Simulation summary

HSE run on monoclinic Ba2S5Se (C2, monoclinic) (remark: doubtful: it includes the strain energy of another functional's geometry) finished: mixing energy relative to BaS3 and BaSe3 in the Aea2 structure = 0.177 meV per atom